At the r2SCAN0 level, triclinic Ca9Hg11O20 in P-1 shows a net magnetic moment μ of 0.00 μ_B/atom.
According to r2SCAN+U, AlMoO3 in R3m has a net magnetic moment μ of 0.00 μ_B/atom.
At the r2SCAN meta-GGA level, tetragonal LiTlTe2 in I-42d shows a net magnetic moment μ of 0.00 μ_B/atom.
According to r2SCAN meta-GGA, triclinic Cs2MgTiMo4O16 in P-1 has a net magnetic moment μ of 0.00 μ_B/atom.
According to r2SCAN meta-GGA, NaErF4 in P3 (remark: 4f moments left out) has a net magnetic moment μ of 0.00 μ_B/atom.
According to r2SCAN meta-GGA, Ag5Pb2O6 in P-31m has a net magnetic moment μ of 0.00 μ_B/atom.
According to HSE06 hybrid DFT, CuZnGePN4 in I-4 has a net magnetic moment μ of 0.00 μ_B/atom.
According to HSE06 hybrid DFT, orthorhombic CsSn2GeSb3 in Pnma has a net magnetic moment μ of 0.00 μ_B/atom.
At the r2SCAN meta-GGA level, orthorhombic YTiNbO6 in Pna21 shows a net magnetic moment μ of 0.00 μ_B/atom.
At the r2SCAN meta-GGA level, LiCo3Ni4Si14 in R3 shows a net magnetic moment μ of 0.00 μ_B/atom.
At the r2SCAN meta-GGA level, La6YCd in P-6 shows a net magnetic moment μ of 0.00 μ_B/atom.
At the r2SCAN meta-GGA level, hexagonal PrCu2Ga3 in P6/mmm (remark: 4f moments left out) shows a net magnetic moment μ of 0.00 μ_B/atom.
According to r2SCAN+rVV10, rhombohedral TlNdS2 in R-3m (remark: 4f moments left out) has a net magnetic moment μ of 0.00 μ_B/atom.
At the r2SCAN meta-GGA level, hexagonal ScC in P-62m shows a net magnetic moment μ of 0.00 μ_B/atom.
According to B3LYP, orthorhombic NaAlTi7O16 in Pmm2 has a net magnetic moment μ of 0.00 μ_B/atom.
According to r2SCAN meta-GGA, orthorhombic Ag2Cr3Hf4Si3O24 in Pnc2 has a net magnetic moment μ of 0.00 μ_B/atom.
According to r2SCANh, Ti2PoO6 in C2 has a net magnetic moment μ of 0.00 μ_B/atom.
At the HSE06 hybrid DFT level, orthorhombic ordered Mg0.5Zn0.5S in Pmc21 shows a net magnetic moment μ of 0.00 μ_B/atom.
At the r2SCAN+rVV10 level, tetragonal Tl2PbTeCl2 in I4/mmm shows a net magnetic moment μ of 0.00 μ_B/atom.
At the optB86b-vdW level, monoclinic AgBiO2 in Pc shows a net magnetic moment μ of 0.00 μ_B/atom.
According to r2SCAN meta-GGA, tetragonal Pt2HfO6 in P42/mnm has a net magnetic moment μ of 0.00 μ_B/atom.
According to r2SCAN meta-GGA, L12 TiZn3 in Pm-3m has a net magnetic moment μ of 0.00 μ_B/atom.
According to r2SCAN+rVV10, rhombohedral HgBr2 in R-3m has a net magnetic moment μ of 0.00 μ_B/atom.
At the r2SCAN meta-GGA level, Rh7Ag2In8 in I4/mmm shows a net magnetic moment μ of 0.00 μ_B/atom.
At the r2SCAN+rVV10 level, monoclinic InSb3S6 in P21/m shows a net magnetic moment μ of 0.00 μ_B/atom.
At the r2SCAN meta-GGA level, ErCoSb in F-43m (remark: 4f moments left out) shows a net magnetic moment μ of 0.00 μ_B/atom.
According to r2SCAN meta-GGA, tetragonal Fe4CoGa in P4/mmm has a net magnetic moment μ of 2.04 μ_B/atom.
According to r2SCAN meta-GGA, Ga3AlO6 in P-1 has a net magnetic moment μ of 0.00 μ_B/atom.
According to HSE06 hybrid DFT, hexagonal B6TeO12 in P6 has a net magnetic moment μ of 0.00 μ_B/atom.
At the r2SCAN meta-GGA level, monoclinic BaPbAl4O8 in P21 shows a net magnetic moment μ of 0.00 μ_B/atom.
According to r2SCAN+rVV10, PtS2 in Fd-3m has a net magnetic moment μ of 0.00 μ_B/atom.
According to r2SCAN meta-GGA, trigonal ordered Ba0.5Ca0.5SnTeO6 in P-3 has a net magnetic moment μ of 0.00 μ_B/atom.